Simulation summary

At the GFN1-xTB (tight binding) level, As2 B5 P2 Sb1 (R3m, No. 160) shows a direction-averaged hole mass m_h (harmonic mean) of 0.239 mₑ, a G_H of 118.3 GPa, a modulus of elasticity (Hill average) of 281.5 GPa, an elastic stiffness c11 of 325.2 GPa and an elastic stiffness c12 of 70.25 GPa.
According to GGA-PBEsol, Ba2 Ca2 Ge1 O8 Si1 (Pm, No. 6) (remark: doubtful) has a direction-averaged hole mass m_h (harmonic mean) of 2.324 mₑ.
At the optB88-vdW level, Mg2Cd2Se3Te (Pm) shows a direction-averaged hole mass m_h (harmonic mean) of 0.298 mₑ.
According to EV93, Sc2Se2Te (R3m) has a direction-averaged hole mass m_h (harmonic mean) of 0.490 mₑ.
At the GGA-PBEsol level, Br1 F3 K2 Pd1 (Amm2, No. 38) (remark: doubtful) shows a direction-averaged hole mass m_h (harmonic mean) of 1.668 mₑ.
At the rev-vdW-DF2 level, Ag2 F6 Ga1 Li1 (Fm-3m, No. 225) shows a direction-averaged hole mass m_h (harmonic mean) of 2.768 mₑ.
According to GGA-PBEsol, As1 B4 Bi3 (I-42m, No. 121) has a direction-averaged hole mass m_h (harmonic mean) of 0.153 mₑ, a G_H of 75.49 GPa, a modulus of elasticity (Hill average) of 178.6 GPa, an elastic stiffness c11 of 169.8 GPa, an elastic stiffness c12 of 54.77 GPa and an elastic stiffness c13 of 56.81 GPa.
According to r²SCAN+D3(BJ), Ca2PdO4 (Cmmm) (remark: doubtful) has a direction-averaged hole mass m_h (harmonic mean) of 1.612 mₑ.
According to SCAN+rVV10, Ga1 S1 Se1 Tl1 (C2/m, No. 12) has a direction-averaged hole mass m_h (harmonic mean) of 0.327 mₑ.
At the TASK level, Ag3 Nb1 Se4 (P-43m, No. 215) shows a direction-averaged hole mass m_h (harmonic mean) of 0.694 mₑ.
According to r²SCAN+D3(BJ), Hg2 I2 O4 P1 Sb1 (Pm, No. 6) (remark: doubtful) has a direction-averaged hole mass m_h (harmonic mean) of 1.213 mₑ.
According to r²SCAN+D4, InGaS2 (R3m) has a direction-averaged hole mass m_h (harmonic mean) of 0.419 mₑ.